Simulation summary

1. Ga2Ti6C (P-62m), Zr incorporated on the Ti sublattice (14-fold site), 1 of 18 replaced: r2SCAN meta-GGA energy of substitution 0.57 eV
2. Mo4W3Ta (Pmmm), Re incorporated on the Mo sublattice (next to 8 W), 1 of 16 replaced: r2SCAN meta-GGA energy of substitution -0.14 eV
3. Zn2Si3O8 (C2/m), S incorporated on the O sublattice (site 1 of 4), 1 of 24 replaced: DFT-LDA (remark: doubtful: it includes the strain energy of another functional's geometry) energy of substitution 3.36 eV
4. Y2PtSi3 (P6/mmm), Ni substituting for Pt, 1 in 4: r2SCAN meta-GGA energy of substitution 1.19 eV
5. chalcopyrite AlLiTe2, Cd incorporated on the Al sublattice, 1 of 16 replaced: GGA-PBEsol energy of substitution 1.38 eV
6. thortveitite-type Sc2Ge2O7 (C2/m), P substituting for Ge, 1 in 6: r2SCAN meta-GGA (remark: doubtful) energy of substitution 0.20 eV
7. Ir3VY2 (R-3m), Mo incorporated on the vanadium sublattice, 1 of 4 replaced: r2SCAN meta-GGA energy of substitution 0.69 eV
8. Si7CGe6 (R3), Ga incorporated on the Si sublattice (site 3 of 3), 1 of 14 replaced: AM05 (remark: doubtful: it includes the strain energy of another functional's geometry) energy of substitution 0.47 eV
9. AlB2-type YSi2, Sb incorporated on the Si sublattice, 1 of 24 replaced: r2SCAN meta-GGA energy of substitution 1.18 eV
10. AlNi9Ta2 (P4/mmm), Mo incorporated on the Ta sublattice, 1 of 8 replaced: r2SCAN meta-GGA energy of substitution 1.55 eV
11. Al2Ti3 (R-3m), Ta incorporated on the Ti sublattice (next to 6 Al and 8 Ti), 1 of 21 replaced: GGA-PBEsol energy of substitution 0.37 eV
12. Cu7Co (P2/m), Fe incorporated on the Cu sublattice (site 4 of 5), 1 of 28 replaced: PET-OMat-S (machine-learned potential) energy of substitution 0.18 eV